When TaNbSe2Cl2 (P3m1) is calculated with HSE, the calculated E_g (direct) is 1.88 eV.